{"compound": "orthorhombic CdISbSn", "space_group": "Pmmn, orthorhombic", "system": "at the lattice parameters of CdSbSnBr", "method": "GGA-PBEsol", "calculated band gap Eg [eV]": 0.0}